DFT results

Task: estimate the r²SCAN result for NiPr2 in C2/m (remark: 4f moments left out).
Answer: net magnetic moment μ 0.15 μB/atom

Task: estimate the r²SCAN+rVV10 result for Ca2AgGaTe4 in I-42m.
Answer: net magnetic moment μ 0.00 μB/atom

Task: estimate the HSE06 result for SrAl4O7 in C2/c.
Answer: net magnetic moment μ 0.00 μB/atom

Q: What does r²SCAN give for InRhSc4 in F-43m (remark: the magnetic order is undecided)?
A: The net magnetic moment μ is 0.07 μB/atom.